Calculated properties

formula	symmetry	case	method	calculated lowest direct bandgap [eV]
Na3In2F5	I4/mmm	in the Na3Li2F5 lattice	PBE	1.022